When LaY3C8 [Immm, orthorhombic] is calculated with DFT (r2SCAN), the mean distance from La to its 10 nearest neighbours is 2.720 Å.